Calculated properties

| formula | space group | system | theory | remark | surface formation energy [J m-2] |
|---|---|---|---|---|---|
| (11-20) ordered In0.5Al0.5P0.5As0.5 surface | R3m | 6.1 Å film | SevenNet-0 (machine-learned potential) | - | 0.6 |
| (100) ordered TiGe0.5Si1.5 surface | C2 | 6.3 Å film | PBEsol | - | 2.0 |
| (10-10) beta-Ta2N surface | - | 18.2 Å film | PBEsol | - | 3.2 |
| (001) rock-salt RbCl surface | Fm-3m | 9.8 Å film | PBE+D3 | doubtful: it includes the strain energy of another functional's geometry | 0.2 |
| Ti2GaAl | Pmmm | (110) surface, 9.3 Å film | LDA | doubtful: it includes the strain energy of another functional's geometry | 1.9 |
| (110) ordered LiCl0.5Br0.5 surface | P4/mmm | 5.3 Å film | TPSS | doubtful: it includes the strain energy of another functional's geometry | 0.1 |
| (110) CoRu surface | P4/mmm | 10.8 Å film | MACE-MPA-0 (machine-learned potential) | - | 2.5 |
| (001) rock-salt TiN surface | - | 8.5 Å film | PBE | - | 1.3 |
| (010) MnFe3 surface | C2/m | 3.6 Å film | LDA | doubtful | 3.7 |
| (0001) corundum-type In2O3 surface | - | 9.7 Å film | WC | doubtful: it includes the strain energy of another functional's geometry | 1.2 |
| (11-20) CaCd2As2 surface | P-3m1 | 4.5 Å film | BLYP | doubtful: it includes the strain energy of another functional's geometry | 0.4 |
| FePt2Ni | Pmmm | (110) surface, 6.5 Å film | PBEsol | - | 2.0 |